DFT results

According to r²SCAN, YCuPb5 [P4/mmm] has a volume of 27.5 Å³/atom.